Within WC, a (100) film of Ag3Sn (about 7 Å thick, with Pd for the outermost Ag) is found to have a work function Φ of 4.6 eV.
Within rev-vdW-DF2, the (100) facet of AgPt3Au2 intermetallic in C2, monoclinic (9.3 Å thick) is found to have a work function Φ of 5.8 eV.
Within LDA, the (10-10) facet of NiFe intermetallic in R-3m, rhombohedral (5.0 Å thick) is found to have a work function Φ of 4.6 eV.
Within GGA-PBE, orthorhombic nickel germanide (100) in Pnma, orthorhombic (13.5 Å thick) is found to have a work function Φ of 4.6 eV.
Within GGA-PBE, the (001) surface of ZrAs2 in Pnma (4.5 Å film) is found to have a work function Φ of 4.7 eV.
The (110) facet of IrInBi intermetallic in F-43m, cubic (9.1 Å thick) was studied in r²SCAN, where its work function Φ equals 4.4 eV.
Within GGA-PBEsol, the (0001) facet of tantalum silicide TaSi in P63/mmc, hexagonal (14.8 Å thick) is found to have a work function Φ of 4.8 eV.
Within LDA, the (010) facet of nickel telluride Ni3Te2 in P21/m, monoclinic (7.6 Å thick) is found to have a work function Φ of 4.8 eV.
The (0001) facet of ReFe3 intermetallic in P63/mmc, hexagonal (10.0 Å thick) was studied in GGA-PBE (remark: doubtful), where its work function Φ equals 5.1 eV.
The (100) facet of iridium cobalt silicide IrCoSi2 in P21, monoclinic (9.2 Å thick) was studied in r²SCAN, where its work function Φ equals 4.9 eV.
fluorite-type Ga2Pt (110) (4.2 Å thick) was studied in GGA-PBE, where its work function Φ equals 4.5 eV.
Within RPBE, GePdPtSi (010) in P21/m, monoclinic (5.4 Å thick) is found to have a work function Φ of 4.4 eV.
Within GGA-PBE, Mg2N4SiSn (100) in I-4, tetragonal (11.8 Å thick) is found to have a work function Φ of 5.3 eV.
Within r²SCAN, CN2Nb2Ta (110) in I4mm, tetragonal (6.6 Å thick) is found to have a work function Φ of 3.2 eV.
Within GGA-PBEsol, the (100) surface of marcasite-type RuTe2 in Pnnm (5.3 Å film) is found to have a work function Φ of 4.7 eV.
The (100) facet of tantalum diarsenide (TaAs2) in C2/m, monoclinic (4.1 Å thick) was studied in GGA-PBEsol, where its work function Φ equals 5.1 eV.